Simulation summary

formula & system & method & remark & result \\
\hline
(111)-oriented polar orthorhombic Hf0.5Zr0.5O2 (space group Pca2_1) between short-circuited (0001)-oriented ruthenium electrodes & 6 cation planes thick, ordered alloy, hcp Ru strained to fit the film, abrupt single-domain model, polarization counted from cubic fluorite, with Si in place of all the outermost cations at its top interface, polarized away from the top interface & r2SCAN+rVV10 & not checked against measurements; the film became distorted at an interface & zero-field OOP polarization of the mid-film geometry (ref. cubic fluorite) 35.7 μC/cm2; electric displacement field at the center of the film 36.6 μC/cm2; strain normal to the interface at the film's mid-thickness, taking bulk with the same in-plane lattice as zero -0.2 %; average out-of-plane polar cation–anion displacement in the bulk 0.17 Å \\
SrRuO3/t-BaTiO3 (P4mm)/SrRuO3 (001) junction with SrO-terminated electrodes at zero bias (short circuit) & thickness 17 cation planes, terminated by TiO2, SrRuO3 in the cubic perovskite structure strained to match the ferroelectric, abrupt junctions, single-domain state & r2SCAN+rVV10 & not checked against measurements & polarization perpendicular to the film for the geometry of its central layers, taken at zero electric field 21.3 μC/cm2; electric displacement field at the center of the film 20.2 μC/cm2; strain normal to the interface at the film's mid-thickness, taking bulk with the same in-plane lattice as zero -1.1 %; average out-of-plane polar cation–anion displacement in the bulk 0.14 Å \\
a shorted capacitor of polar (Pca21) Hf0.5Zr0.5O2 (001) between W(110) electrodes & 8 cation planes thick, ordered alloy, bcc W strained to fit the film, abrupt single-domain model, polarization counted from cubic fluorite, with 1/2 O removed and 1/2 N added for each outermost cation at its top interface, polarized away from the top interface & r2SCAN+rVV10 & not checked against measurements & zero-field OOP polarization of the mid-film geometry (ref. cubic fluorite) 58.5 μC/cm2; electric displacement field at the center of the film 59.1 μC/cm2; strain normal to the interface at the film's mid-thickness, taking bulk with the same in-plane lattice as zero -0.3 %; average out-of-plane polar cation–anion displacement in the bulk 0.29 Å \\
(001)-oriented polar orthorhombic Hf0.5Zr0.5O2 (space group Pca2_1) between short-circuited (110)-oriented molybdenum electrodes & 8 cation layers thick, ordered alloy under -2% biaxial strain, bcc Mo strained to match the film, abrupt interfaces, single domain, polarization relative to cubic fluorite & r2SCAN+rVV10 & not checked against measurements & zero-field OOP polarization of the mid-film geometry (ref. cubic fluorite) 62.3 μC/cm2; electric displacement field at the center of the film 62.5 μC/cm2; strain normal to the interface at the film's mid-thickness, taking bulk with the same in-plane lattice as zero -0.1 %; average out-of-plane polar cation–anion displacement in the bulk 0.30 Å \\